DFT results

Crystal	Case	Functional	Remark	Result
polar orthorhombic Hf0.5Zr0.5O2(001) thin film (space group Pca2_1) with tantalum (001) top and bottom electrodes shorted together	8 cation planes thick, ordered alloy, bcc Ta strained to fit the film, abrupt single-domain model, polarization counted from cubic fluorite, at the interface that the polarization points away from	r2SCAN+rVV10	not checked against measurements	areal number density of film O to electrode Ta contacts 15.1 per nm²; smallest interatomic separation between film-side O and electrode-side Ta 2.06 Å; mean contact distance d(O_film–Ta_electrode) 2.15 Å; areal number density of film Zr to electrode Ta contacts 11.4 per nm²; smallest interatomic separation between film-side Zr and electrode-side Ta 2.88 Å; mean contact distance d(Zr_film–Ta_electrode) 3.49 Å
zero-bias junction of FE HfO2(001) (Pca2_1) with N-terminated TaN(111) on both sides	8 cation planes thick, rock-salt TaN strained to fit the film, abrupt single-domain model, polarization counted from cubic fluorite, at the interface that the polarization points away from	r2SCAN+rVV10	not checked against measurements; an electrode reconstructed	areal number density of film O to electrode Ta contacts 7.6 per nm²; smallest interatomic separation between film-side O and electrode-side Ta 2.04 Å; mean contact distance d(O_film–Ta_electrode) 2.05 Å; areal number density of film Hf to electrode Ta contacts 11.5 per nm²; smallest interatomic separation between film-side Hf and electrode-side Ta 3.16 Å; mean contact distance d(Hf_film–Ta_electrode) 3.73 Å
(0001)-oriented wurtzite ZnO between short-circuited tantalum-terminated TaN(111) electrodes	8 cation planes thick, rock-salt TaN strained to fit the film, single domain, at the interface that the polarization points away from	r2SCAN+rVV10	not checked against measurements; an interface reacted	areal number density of film O to electrode Ta contacts 33.3 per nm²; smallest interatomic separation between film-side O and electrode-side Ta 2.14 Å; mean contact distance d(O_film–Ta_electrode) 2.15 Å